First-principles data

1. AgCuAl2S4 (I-42m, #121), +1.5% biaxial strain in the (001) plane, other dimensions held: HSE computed smallest direct gap 2.483 eV, hole mass (harmonic mean over directions) 0.661 m_e, energy relative to the unstrained cell 4.147 meV/atom, mean in-plane stress, positive in tension 2.425 GPa
2. Ag4Ru5 (I4/mmm, #139): mBEEF density of states within about 0.2 eV of the Fermi level 0.849 states/eV per atom